Computed values

Hf5Ti2CuAl intermetallic (Cmmm, No. 65) / r²SCAN / density 10.38 g/cm³ / energy above competing phases 55 meV/atom / cohesive energy 5.53 eV/atom / states at Fermi level 0.72 per eV per atom